compound & space group & method & remark & result \\
\hline
TiGaSn & Pmmm & r2SCAN meta-GGA & the magnetic order is undecided & largest atomic moment 0.42 μB; magnetisation 0.00 T; size of the spin polarisation at Fermi level 0.00 %; lead of parallel spins over the best other order -1 meV per magnetic atom \\
BaYCuFeO5 & P4mm & r2SCAN+U & - & largest atomic moment 3.71 μB; magnetisation 0.00 T; lead of parallel spins over the best other order -122 meV per magnetic atom \\
Ti$_{2}$ZrO$_{5}$ & P2$_{1}$/c & r2SCAN+U & - & largest atomic moment 0.65 μB; lead of parallel spins over the best other order -14 meV per magnetic atom \\
Ni$_{8}$LiSi$_{2}$ & Immm & r2SCAN meta-GGA & the magnetic order is undecided & largest atomic moment 0.05 μB; magnetisation 0.02 T; size of the spin polarisation at Fermi level 11 %; lead of parallel spins over the best other order 0.0 meV per magnetic atom \\
IrY$_{2}$O$_{5}$ & P2$_{1}$2$_{1}$2$_{1}$ & r2SCAN meta-GGA & - & largest atomic moment 0.46 μB; magnetisation 0.12 T; lead of parallel spins over the best other order 3 meV per magnetic atom \\
BiAu$_{7}$Cr & Amm2 & r2SCAN meta-GGA & - & largest atomic moment 3.76 μB; magnetisation 0.00 T; size of the spin polarisation at Fermi level 0.00 %; lead of parallel spins over the best other order -56 meV per magnetic atom \\
Mn$_{2}$GeTe$_{4}$ & P$\bar{4}$m2 & r2SCAN+rVV10 & - & largest atomic moment 4.08 μB; magnetisation 0.00 T; lead of parallel spins over the best other order -441 meV per magnetic atom \\
CuCo$_{3}$TaAs$_{4}$ & P2$_{1}$/m & r2SCAN+rVV10 & the magnetic order is undecided & largest atomic moment 0.54 μB; magnetisation 0.00 T; size of the spin polarisation at Fermi level 0.00 %; lead of parallel spins over the best other order -3 meV per magnetic atom \\
WV$_{2}$O$_{7}$ & P6$_{3}$/mmc & r2SCAN+U+rVV10 & the magnetic order is undecided & largest atomic moment 0.85 μB; magnetisation 0.00 T; size of the spin polarisation at Fermi level 0.00 %; lead of parallel spins over the best other order -3 meV per magnetic atom \\
VSb3S6 & Pmn21 & r2SCAN+rVV10 & - & largest atomic moment 1.92 μB; magnetisation 0.10 T; lead of parallel spins over the best other order 2 meV per magnetic atom \\
Sc4ZrN2 & R3m & r2SCAN meta-GGA & the magnetic order is undecided & largest atomic moment 0.42 μB; magnetisation 0.00 T; size of the spin polarisation at Fermi level 0.00 %; lead of parallel spins over the best other order -6 meV per magnetic atom \\
NiSi$_{2}$O$_{5}$ & P1 & r2SCAN+U & the magnetic order is undecided & largest atomic moment 1.68 μB; magnetisation 0.20 T; lead of parallel spins over the best other order 0.0 meV per magnetic atom \\